DFT results

With r²SCAN, we obtain for sodium orthotantalate (C2/m) a total (electronic + ionic) dielectric constant of 12.
Calculations on bismoclite (bismuthyl chloride) with r2SCAN+D4 yield a total (electronic + ionic) dielectric constant of 45.
With r²SCAN, we obtain for Cs$_2$LaI$_3$Br$_2$ (Cmcm) a total (electronic + ionic) dielectric constant of 8.
Calculations on KGe3NbO9 (P-6c2) with r²SCAN yield a total (electronic + ionic) dielectric constant of 10.
With GGA-PBEsol, we obtain for SrLa$_4$Ti$_4$O$_{15}$ (P-3c1) a total (electronic + ionic) dielectric constant of 72. Experiment gives it a static permittivity of 43.8 (at microwave frequency).
With r²SCAN, we obtain for InGaSe$_2$S (Cc) a total (electronic + ionic) dielectric constant of 10.
With GGA-PBEsol, we obtain for scheelite-type lutetium vanadate a total (electronic + ionic) dielectric constant of 17.
With r2SCAN+rVV10, we obtain for ordered K$_{0.5}$Na$_{0.5}$BeF$_3$ (P-1) a total (electronic + ionic) dielectric constant of 4.
Calculations on full-Heusler Na$_2$TlSb with HSE yield a total (electronic + ionic) dielectric constant of 237.
Calculations on calcium zirconium hexafluoride (P4$_2$/m) with r²SCAN yield a total (electronic + ionic) dielectric constant of 17.
With r²SCAN, we obtain for H2O (I41md) a total (electronic + ionic) dielectric constant of 3. When H2O (ice, P63/mmc) is measured, the static permittivity is 98 (253 K, approximate value).
Calculations on Na2AgAsCl6 (R3) with r2SCAN+rVV10 yield a total (electronic + ionic) dielectric constant of 15.
Calculations on strontium zincate (Pnma) with r²SCAN yield a total (electronic + ionic) dielectric constant of 13.
Calculations on ScSn$_2$TaO$_6$ (R3m) with r²SCAN yield a total (electronic + ionic) dielectric constant of 31.
With r²SCAN, we obtain for BaGa$_2$Si$_2$O$_8$ (C2/c) a total (electronic + ionic) dielectric constant of 8. Measurements on BaGa2Si2O8 (phase not stated) find a static permittivity of 7.6 (ceramic, microwave frequency).
With r2SCAN+rVV10, we obtain for Tl$_2$SnSb$_2$S$_6$ (P-3) a total (electronic + ionic) dielectric constant of 20.